Computed values

r2SCAN+rVV10 gives Zr3Hg2H5 (P4/nmm) a ΔE_f of -0.49 eV/atom.
r2SCAN predicts that Zr5Ga4 (P6_3/mcm, #193) has a ΔE_f of -0.61 eV/atom.
r2SCAN+rVV10 gives RhGeTe (Pbca, #61) a ΔE_f of -0.54 eV/atom.
optB86b-vdW gives ZrCl (R-3m, #166) a ΔE_f of -1.47 eV/atom. In experiments on ZrCl (R-3m), the formation enthalpy is -63 kcal/mol (single crystal, 298.15 K).
r2SCAN predicts that BaSnGe3O9 (P-6c2, #188) has a ΔE_f of -2.09 eV/atom.
r2SCAN+rVV10 predicts that AcMgI5 (P2/m, #10) has a ΔE_f of -1.49 eV/atom.
r2SCAN predicts that spinel Mg2GeO4 has a ΔE_f of -2.57 eV/atom.
r2SCAN+rVV10 gives Ce(NH2)N (P2_1, #4) (non-spin-polarized) a ΔE_f of -0.92 eV/atom.
r2SCAN gives Pr3Pd6Ga2 (Immm, #71) a ΔE_f of -0.82 eV/atom.
r2SCAN gives Hf2PS2 (R-3m, #166) a ΔE_f of -1.62 eV/atom.
r2SCAN+rVV10 gives FeAsP3 (C2/c, #15) a ΔE_f of -0.27 eV/atom.
r2SCAN+rVV10 predicts that BaTe2O7 (I4/mmm, #139) (non-spin-polarized) has a ΔE_f of -1.28 eV/atom.
r2SCAN+rVV10 gives CsInZr2O6 (P-31m, #162) a ΔE_f of -2.88 eV/atom.
r2SCAN predicts that Na3Sc2O4F (R-3m, #166) has a ΔE_f of -3.08 eV/atom.
r2SCAN gives ZrIrGe (Pnma) a ΔE_f of -0.97 eV/atom.
r2SCAN+rVV10 predicts that TlCaCl3 (Pnma, #62) has a ΔE_f of -2.18 eV/atom.
r2SCAN+rVV10 predicts that Cs2AgSbF6 (R3m, #160) has a ΔE_f of -2.46 eV/atom.
r2SCAN predicts that Zr2As3Se (P4/nmm) has a ΔE_f of -1.07 eV/atom.
PBE predicts that CaTa3Mo2N4 (P21/m) has a ΔE_f of -0.88 eV/atom.
r2SCAN+rVV10 gives LiSrBi (Pnma, #62) a ΔE_f of -1.01 eV/atom.
r2SCAN predicts that ScCuSn (P63mc) has a ΔE_f of -0.59 eV/atom.
r2SCAN+rVV10 predicts that LuAu4 (I4/m, #87) has a ΔE_f of -0.62 eV/atom.
PBE gives OsSi (Pm-3m) a ΔE_f of -0.33 eV/atom. In experiments on OsSi (P213), the formation enthalpy is -65.2 kJ/mol, or -0.338 eV/atom (298 K).
rev-vdW-DF2 gives K2CuRhCl6 (C2/m, #12) a ΔE_f of -1.28 eV/atom.